Simulation summary

rev-vdW-DF2 run on α-cristobalite SiO2(101) surface with 4.9 single silanol groups per nm², band of the rock of CH3 bonded to Si (the lower in wavenumber of 2 such; one mode per cell) at the reacting site after the step O-H* + SiMe3(NEt2) → O-SiMe2(NEt2)* + CH4, in-plane cell area of 1.6 nm² (remark: such values missed their lab check in r2SCAN+rVV10; the product may have lower forms) finished: vibrational frequency in the harmonic approximation = 732 1/cm